{"formula": "Mg substituting for Si at the (011) twin boundary in MnP-type NiSi", "case": "one solute atom per 0.66 nm²", "xc": "DFT-r2SCAN", "remark": "not checked against measurements", "ΔE_seg for the lowest-energy segregation site, bulk NiSi substitutional reference (negative = attractive) [eV]": 0.09}